| Compound | Case | Method | Remark | (3+/+) level relative to the valence band maximum [eV] | (3+/+) level's depth below the conduction band minimum [eV] |
|---|---|---|---|---|---|
| GaP | aluminum interstitial defect | r²SCAN with HSE06 band edges | a lower state may be missing; the guest may have taken a host atom's site; an unsure finite-size correction | 0.57 | 1.69 |